Computed values

[PBEsol ΔSCF on r2SCAN+rVV10 geometries] α-cristobalite SiO2(101) with 4.9 single silanols per nm², C atom (in C2H6GaO3; bonded to 3 H and Ga) of the adsorbed product of the step O-GaMe2* + O3 → O-GaMe(OOOMe)* (earlier: GaMe3 binds at O-H and loses Me as CH4), coverage 0.61 per nm² (remark: not checked against measurements; the product may have lower forms): C 1s XPS chemical shift vs. gas-phase Ga(CH3)3 (C bonded to 3 H and Ga) = 0.20 eV